Calculated properties

## NaBiW2Se8 [C2/m]
r2SCAN results
ΔHf: -0.34 eV per atom